Simulation summary

crystal  case  functional  remark  centroid of the minority-spin V d resonance in the conduction band, measured from the valence band maximum [eV]  lowest energy of the minority-spin V d-like level lying in the conduction band, measured from the valence-band maximum [eV]  upper band edge of the V d level (minority spin) in the CB above the VB edge [eV]  minority-spin V d-level occupancy in the CB [%]  V-projected weight of the minority-spin V d level within the conduction band [%]
4H-SiC (P63mc) with a substitutional V concentration of 3.0×10²¹/cm³ (6.25% of Si lattice sites)  periodic array of neutral dopants, site beside 4 C (quasi-cubic), at the undoped r2SCAN lattice, no spin-orbit coupling  TASK on r2SCAN geometries  not checked against measurements  3.92  3.00  6.15  0.0  66